Calculated properties

Task: estimate the optB88-vdW result for Bi substituting for Ta in Ta3Sn [Pm-3n] (1 in 24).
Answer: D(E) averaged from about 0.4 eV below to about 0.4 eV above EF 0.802 states/eV per atom

Task: estimate the WC result for a neutral In-on-Ru antisite in Y2RuIn3 [P63/mmc] (36-atom cell).
Answer: D(E) averaged from about 0.4 eV below to about 0.4 eV above EF 0.584 states/eV per atom

Q: What does BLYP give for TaRuCoZn [F-43m]?
A: The D(E) averaged from about 0.4 eV below to about 0.4 eV above EF is 0.302 states/eV per atom.

Q: What does TM give for a neutral C interstitial in Ca3Pd2Au [Cmmm] (24-atom cell)?
A: The D(E) averaged from about 0.4 eV below to about 0.4 eV above EF is 0.432 states/eV per atom.